DFT results

optB86b-vdW run on ZrSSe on PtSe2 with the S plane at the interface (S-Zr-Se upward), midway between AbC AbC and AbC BcA stacking, sites lettered from the bottom, anions in capitals, strained to a common lattice (remark: not checked against measurements; sensitive to the choice of valence shells) finished: E_rel (reference: AbC AbC stacking) = 30.53 meV per unit cell, interlayer spacing d (between the facing atomic planes) = 3.070 angstrom
r²SCAN+rVV10 run on AbC/BcA-stacked SnSSe over ZrSe2 (S, Sn and Se planes from the bottom up), sites lettered from the bottom, anions in capitals, strained to a common lattice (remark: not checked against measurements) finished: E_rel (reference: AbC AbC stacking) = 18.40 meV per unit cell, interlayer spacing d (between the facing atomic planes) = 3.141 angstrom, electrostatic potential difference (vacuum above minus vacuum below) = 216.3 mV, interlayer shear phonon frequency with the layers treated as rigid = 13.0 cm^-1, rigid-layer breathing mode frequency = 29.7 cm^-1, areal density of electrons transferred from the bottom to the top layer = 2.69 ×10¹² cm⁻²
rev-vdW-DF2 run on parallel CdI2-type ZnBr2-on-HfSe2 bilayer, AbC BcA stacked, sites lettered from the bottom, anions in capitals, strained to a common lattice (remark: not checked against measurements; sensitive to the choice of valence shells) finished: E_rel (reference: AbC AbC stacking) = 11.58 meV per unit cell, interlayer spacing d (between the facing atomic planes) = 3.235 angstrom